DFT results

Cd$_{5}$ZnS$_{3}$Se$_{3}$ in #156, -0.75% biaxial strain in the (10-10) plane; r2SCAN; hole mass (harmonic mean over directions): 0.343 m_e; energy relative to the unstrained cell: 0.884 meV/atom; mean in-plane stress, positive in tension: -0.609 GPa
UNi$_{2}$P$_{2}$ in #129; PBEsol; density: 10.04 g/cm³; mean distance to the nearest neighbour: 2.379 Å; lattice constant a: 3.971 Å; mean distance from the Ni site to its first shell of neighbours: 2.256 Å
Hf$_{2}$ZrGeO$_{8}$ in #111; LAK; electron effective mass: 1.78 m_e
CuAs$_{2}$O$_{6}$ in #2, on the lattice of CuV2O6; PBEsol; electron effective mass: 1.02 m_e
C$_{6}$H$_{2}$Ga$_{2}$Cl$_{2}$O$_{4}$ in #2, +1.6% uniaxial strain along [100]; rVV10; energy relative to the unstrained cell: 0.081 meV/atom; uniaxial stress, positive in tension: 0.131 GPa
CaAgBi in P63mc, at 2 GPa; r2SCAN; change in volume: -3.712 %
LaFeO$_{3}$ in #99; rev-vdW-DF2; onset of strong absorption (10 per μm): 0.848 eV; reflectance at 589 nm: 23.87 %; refractive index at 589 nm: 2.900; extinction coefficient at 589 nm: 0.162; refractive index at 193 nm: 2.099; extinction coefficient at 193 nm: 0.931
SbSeBr in #186, on the lattice of SbSeCl; rev-vdW-DF2; theoretical smallest direct gap: 0.770 eV
TaCr$_{8}$ in #139; TM; density of states within about 0.2 eV of the Fermi level: 0.601 states/eV per atom
KNaCeCl$_{6}$ in #8; N12-SX; theoretical smallest direct gap: 3.959 eV
Sc$_{4}$LiZnGa$_{2}$ in #123; PBEsol; formation energy: -0.47 eV/atom
Cu2HgSnTe4 in I-42m; HSE06; theoretical band gap: 0.36 eV
Cd$_{3}$Zn$_{4}$SSe$_{6}$ in #8; HSE06; shortest distance from Se to its first shell of neighbours: 2.455 Å; longest distance from Se to its first shell of neighbours: 2.652 Å
FeIr$_{4}$In$_{3}$ in #123, +2.4% biaxial strain in the (001) plane; LDA; volume: 15.5 Å³/atom
HfZr$_{2}$TiN$_{4}$ in #25; MACE-MPA-0 (machine-learned potential); volume: 11.5 Å³/atom
GePb$_{8}$C$_{3}$ in #156, -1% biaxial strain in the (0001) plane; HSE06; density of states within about 0.4 eV of the Fermi level: 0.338 states/eV per atom